Calculated properties

PET-MAD-S 1.6 (machine-learned potential) run on Ta2O5 in Pmmn, (010) surface, 13.1 Å film finished: E_surf = 0.78 J/m²